Calculated properties

zirconium platinum ruthenium silicide Zr<sub>2</sub>PtRu<sub>3</sub>Si<sub>4</sub> (space group P-4m2, No. 115) / PET-OMat-S (machine-learned potential) / lowest optical phonon at the zone centre (negative if imaginary) -78.13 cm⁻¹